At the a mean-field microkinetic model on optB88-vdW//rev-vdW-DF2 (worse than guessing on published processes) level, thermal atomic layer deposition of Ru on Ru(0001) from Ru(tmm)(CO)3 and HCHO, with the metal precursor dosed first (doses: 10 Pa for 2 s then 100 Pa for 10 s, with 5 s purges, tmm: trimethylenemethane) (remark: this model missed its lab check; the model has no sink for the precursor's carbon, so any that stays limits growth; unlimited, CVD-like growth from an endless supply of gas, with solid C favoured; the precursor alone deposits more if its residues can form a compound) shows a net growth per cycle of ruthenium at a deposition temperature of 400 °C of 4.1 atoms/nm².